Calculated properties

DFT (r2SCAN) gives ordered Zr₅Al₀.₅Ga₀.₅Sn₃ [No. 162] an a-axis lattice constant of 8.703 Å and a c-axis length of 5.896 Å.